DFT results

Task: estimate the optB88-vdW//rev-vdW-DF2 result for Rh(Me-amd)(CO)2 adsorbed on Rh(111) precovered with 5.7 NH per nm² (1.57 nm² cell, Me-amd: N,N'-dimethylacetamidinate) (remark: the same calculation in rev-vdW-DF2 missed its lab check on clean surfaces).
Answer: adsorption energy E<sub>ads</sub> (negative = bound) -2.40 eV